{"compound": "AlAs", "system": "O substitutional on As, charge -1", "method": "r2SCAN", "⟨q_Bader⟩ over 2 As atoms at 3.9 Å from the defect centre [e]": -1.97, "Q_Al (Bader, single atom at r = 3.9 Å from the defect centre) [e]": 1.99, "⟨q_Bader⟩ over 2 Al atoms at 4.1 Å from the defect centre [e]": 1.98, "⟨q_Bader⟩ over 2 As atoms at 4.2 Å from the defect centre [e]": -1.94, "⟨q_Bader⟩ over 2 As atoms at 4.9 Å from the defect centre [e]": -2.00, "⟨q_Bader⟩ over 2 Al atoms at 5.4 Å from the defect centre [e]": 1.98}
{"compound": "amorphous SiO2 with 4.1×10¹⁴ OH/cm²", "system": "SiCl4 adsorbed, 1.45 nm² cell, gas at 10 Pa", "method": "transition-state theory on ωB97M-V//r2SCAN+rVV10", "remark": "not checked against measurements; one patch of a glass that a learned potential made; the reference surface relaxed to a lower form; the slab has a lower form", "log10 θeq of the intact molecule at 250 °C, neglecting reactions": -6.6}